GaAlN2 (R-3m) by PBEsol → static dielectric constant 30.1
LiNbO3 (C2/m) by PBEsol → static dielectric constant 17.9 [expt.: LiNbO3 (R3c): static permittivity 28 (single crystal, 298 K, component along modulating field)]
LiOH (R3m) by r2SCAN → static dielectric constant 7.2
GeSi2N4 (I-42d) by r2SCAN → static dielectric constant 9.5
Al3BN4 (P-43m), +1.2% biaxial strain parallel to (001) by PBEsol → static dielectric constant 10.0
spinel Na2MoO4, -1% [001] uniaxial strain by PBEsol → static dielectric constant 6.4 [expt.: unstrained Na2MoO4 (α, Fd-3m): static permittivity 4.1 (ceramic, at 13.394 GHz, sintered at 660 °C)]
β-GaN, +1% biaxial strain parallel to (001) by PBEsol → static dielectric constant 10.7 [expt.: unstrained GaN (zincblende, F-43m): static permittivity 9.3]
LiAlO2 (P41212) by PBEsol → static dielectric constant 6.1
MgZn3O4 (I-42m), -1.5% biaxial strain parallel to (001) by PBE (remark: doubtful) → static dielectric constant 8.9
Rb4Br3Cl (Im-3m) by PBEsol → static dielectric constant 8.9 [expt.: RbCl0.25Br0.75 (alloy, Fm-3m): static permittivity 5.08 (single crystal, 298 K)]
Al2SeS (P-6m2), at a pressure of 4 GPa by PBE+D3(BJ) → static dielectric constant 9.1
CrPb2O5 (C2/m), +0.8% uniaxial strain along [100] by r2SCAN → static dielectric constant 26.2
AlPO4 (I-4), +2% biaxial strain parallel to (001) by r2SCAN → static dielectric constant 3.6 [expt.: unstrained AlPO4 (phase not stated): static permittivity 3 (microwave dielectric ceramic)]
Sc2InGaO6 (P-3m1), -1.5% [0001] uniaxial strain by PBE → static dielectric constant 27.6
niningerite (MgS) by PBEsol+D3(BJ)-ATM → static dielectric constant 13.4 [expt.: static permittivity 11 (rock salt)]
LuYO3 (P3m1) by PBEsol → static dielectric constant 19.0
GaP (R-3m), biaxially strained by +3.6% in the (0001) plane, cell otherwise fixed by PBEsol (remark: doubtful) → static dielectric constant 14.9 [expt.: unstrained GaP (zincblende, F-43m): static permittivity 11.1 (300 K)]
ScInN2 (P3m1), +3.6% biaxial strain parallel to (0001) by PBE (remark: doubtful) → static dielectric constant 15.5
cubic perovskite BaZrO3, -2.4% [110] uniaxial strain by PBEsol (remark: doubtful) → static dielectric constant 58.4 [expt.: unstrained BaZrO3 (cubic perovskite, Pm-3m): static permittivity 43]
Al3P2As (P3m1) by PBE → static dielectric constant 10.8
ZrSiC2 (P63mc) by PBEsol (remark: doubtful) → static dielectric constant 26.4
Ge3N4 (I-43d) by PBEsol → static dielectric constant 12.3 [expt.: Ge3N4 (amorphous): static permittivity 8 (CVD film)]
rhombohedral Al4C3 (R-3m), +4.5% biaxial strain in the (11-20) plane by PBEsol → static dielectric constant 22.1
rock-salt AgCl (Fm-3m), +1.5% [110] uniaxial strain by PBEsol → static dielectric constant 12.3 [expt.: unstrained AgCl (rock salt (B1), Fm-3m): static permittivity 12.3 (at 1 MHz)]